DFT results

[r2SCAN] Cd2HgZn3Se6 (P3m1), neutral H interstitial, 36-atom cell, from the pure elements (remark: doubtful): formation energy = 2.1 eV
[r2SCAN] RuCo7Si8 (R3), neutral Si vacancy (site 4 of 4), 32-atom cell, from the pure elements: formation energy = 1.8 eV
[MACE-MPA-0 (machine-learned potential)] BaAu3Si (C2/m, no. 12), neutral Ba on the Au site (Ba_Au) (8-fold site), vs. pure elements, 30 atoms/cell: formation energy = 1.1 eV
[r²SCAN+rVV10] Ba4SSe3 (R-3m, no. 166), neutral Se-site vacancy (V_Se) (site 2 of 2), vs. pure elements, 32 atoms/cell: formation energy = 5.1 eV
[PBEsol] RuCoAl (F-43m), neutral Al vacancy, 24-atom cell, from the pure elements: formation energy = 0.5 eV
[SevenNet-0 (machine-learned potential)] La2Ni4AgP3 (P-4m2, no. 115), neutral Ag on the Ni site (Ag_Ni) (site 3 of 3), vs. pure elements, 30 atoms/cell: formation energy = 1.2 eV
[r²SCAN+D3(BJ)-ATM] MgIr2 (P63/mmc, no. 194), neutral Ir-site vacancy (V_Ir) (6-fold site), Ir-rich environment, 36 atoms per supercell: formation energy = 2.6 eV
[r²SCAN-L] Ga7P2As3Sb2 (P1, no. 1), neutral Sb-site vacancy (V_Sb) (site 1 of 2), vs. pure elements, 28 atoms/cell (remark: doubtful: it includes the strain energy of another functional's geometry): formation energy = 2.7 eV
[LDA] Sn3GeSi6 (Cm, no. 8), neutral Si-site vacancy (V_Si) (site 2 of 6), vs. pure elements, 30 atoms/cell (remark: doubtful: it includes the strain energy of another functional's geometry): formation energy = 2.0 eV
[r2SCAN] In7P2As2Sb3 (P1, no. 1), neutral In-site vacancy (V_In) (site 6 of 7), vs. pure elements, 28 atoms/cell: formation energy = 3.1 eV
[PBEsol] Ba3SnS4 (Pmm2), neutral S-on-Sn antisite, 32-atom cell, from the pure elements: formation energy = 0.6 eV
[HSE06] PtPdAg14 (Amm2, no. 38), neutral Ag-site vacancy (V_Ag) (site 5 of 7), vs. pure elements, 32 atoms/cell (remark: doubtful: it includes the strain energy of another functional's geometry): formation energy = 1.1 eV
[LDA] Si6C5Ge (P-4m2), neutral Li interstitial, 48-atom cell, from the pure elements (remark: doubtful: it includes the strain energy of another functional's geometry): formation energy = -0.1 eV
[r2SCAN] Ba5Sr4 (I4/mmm, no. 139), neutral Sr on the Ba site (Sr_Ba) (next to 4 Ba and 4 Sr), Ba-rich environment, 27 atoms per supercell: formation energy = 0.0 eV
[r2SCAN] In2Ga2SnO8 (C2/m, no. 12), neutral Sn on the In site (Sn_In), vs. pure elements, 39 atoms/cell: formation energy = 1.2 eV
[LDA] ZnIr2Sn2 (P-3m1, no. 164), neutral interstitial C (C_i), vs. pure elements, 30 atoms/cell (remark: doubtful: it includes the strain energy of another functional's geometry): formation energy = 2.3 eV
[PBEsol] TiTa2Mo5 (I4/mmm), neutral Mo vacancy (next to 8 Mo), 32-atom cell, from the pure elements: formation energy = 4.5 eV
[MS2] GeSiO4 (P-421m), neutral O vacancy (next to 1 Ge and 2 Si), 24-atom cell, from the pure elements (remark: doubtful: it includes the strain energy of another functional's geometry): formation energy = 5.2 eV
[PBEsol] In3SbSe2 (I4/mmm, no. 139), neutral Se self-interstitial (Se_i), vs. pure elements, 30 atoms/cell (remark: doubtful): formation energy = 1.5 eV
[r2SCAN] Mo5Se8Te2, neutral Te on the Se site (Te_Se) (site 4 of 8) in a sheet, vs. pure elements, 30 atoms/cell: formation energy = 0.7 eV
[LDA] RuIr2NiAl4 (P4mm, no. 99), neutral Ir-site vacancy (V_Ir) (8-fold site), vs. pure elements, 32 atoms/cell (remark: doubtful: it includes the strain energy of another functional's geometry): formation energy = 2.5 eV
[PET-OMAD-S (machine-learned potential)] HfSeTe (P1), neutral Se vacancy (site 1 of 5), 30-atom cell, from the pure elements (remark: doubtful: it includes the strain energy of another functional's geometry): formation energy = 3.4 eV
[BEEF-vdW] Ca3YAu4 (Im-3m, no. 229), neutral Au on the Ca site (Au_Ca), vs. pure elements, 32 atoms/cell (remark: doubtful: it includes the strain energy of another functional's geometry): formation energy = 0.7 eV
[PBEsol] MoSi2O6 (C2/c, no. 15), neutral Si on the Mo site (Si_Mo), vs. pure elements, 36 atoms/cell: formation energy = -2.0 eV
[LDA] AuCuInSn3 (P3m1, no. 156), neutral Au-site vacancy (V_Au) (next to 1 Au, 1 In and 6 Sn), vs. pure elements, 36 atoms/cell (remark: doubtful: it includes the strain energy of another functional's geometry): formation energy = 1.1 eV
[r²SCAN+D3(BJ)-ATM] Cd2Zn5S5Se2 (R3m, no. 160), neutral Zn-site vacancy (V_Zn) (site 1 of 5), vs. pure elements, 42 atoms/cell: formation energy = 4.5 eV
[PET-OMat-S (machine-learned potential)] Sr2Au3Zn4Sn (P-4m2, no. 115), neutral Zn-site vacancy (V_Zn) (site 2 of 3), vs. pure elements, 30 atoms/cell: formation energy = 0.8 eV
[r2SCAN] Li3ClI2 (Imm2, no. 44), neutral interstitial Ar (Ar_i), vs. pure elements, 30 atoms/cell: formation energy = 1.0 eV
[PET-OMat-S (machine-learned potential)] In7P6Sb (R3m, no. 160), neutral P self-interstitial (P_i), vs. pure elements, 42 atoms/cell: formation energy = 1.7 eV
[r2SCAN] Zr5AgIn3 (P63/mcm, no. 193), neutral In on the Ag site (In_Ag), vs. pure elements, 36 atoms/cell: formation energy = -0.8 eV
[SevenNet-0 (machine-learned potential)] La2Pt4AlGe3 (P-4m2, no. 115), neutral Pt-site vacancy (V_Pt) (site 1 of 3), vs. pure elements, 30 atoms/cell: formation energy = 1.1 eV
[SOGGA] Y2ZnAl3 (Fmmm), neutral Zn vacancy, 36-atom cell, from the pure elements (remark: doubtful: it includes the strain energy of another functional's geometry): formation energy = 1.9 eV